AgTl2AsTe2 [#119] by r2SCAN meta-GGA → wavenumber of the lowest-lying optical phonon at the Brillouin zone centre (negative if imaginary) 23.63 1/cm
Cu2CdSiSe4 [#121] by HSE06 hybrid DFT → wavenumber of the lowest-lying optical phonon at the Brillouin zone centre (negative if imaginary) 49.25 1/cm